Calculated properties

Co2RuSi2 in I4/mmm, tetragonal (+1% biaxial strain in the (001) plane) was studied in hybrid DFT (HSE06), where its lowest ω_opt(Γ) (< 0 if imaginary) equals -64.48 cm⁻¹.